First-principles data

formula & symmetry & theory & vibrational free energy (50 K) [meV/atom] & vibrational free energy (100 K) [meV/atom] & vibrational free energy (200 K) [meV/atom] & vibrational free energy (298 K) [meV/atom] & vibrational free energy (600 K) [meV/atom] & vibrational free energy (1000 K) [meV/atom] \\
\hline
betaII-Li$_2$MnSiO$_4$ & - & r2SCAN+U & 83 & 82 & 76 & 64 & -6 & -152 \\
Na$_6$Be$_8$O$_{11}$ & P$\bar{1}$ & r2SCAN meta-GGA & 88 & 87 & 80 & 66 & -7 & -156 \\